trigonal CoFe2 [No. 164] | r2SCAN meta-GGA | unit-cell edge length a: 4.009 Å | cell length c: 4.922 Å | density: 8.271 g/cc | mean NN distance: 2.455 Å | smallest interatomic separation: 2.454 Å
monoclinic Mo2S2SeTe [No. 6], nanosheet, N = 4 layers | DFT-LDA (remark: doubtful) | ionization potential (IP): 4.1 eV
cubic Sc6Si2C(111) [No. 225], t_film = 10.0 Å | HSE12s (remark: doubtful: it includes the strain energy of another functional's geometry) | surface energy: 1.1 J/m2
rhombohedral ZnIr3Y2 [No. 166], neutral Ir-site vacancy (V_Ir), supercell size: 24 atoms | SCAN | N(E) within ~0.4 eV of EF: 0.660 states/eV per atom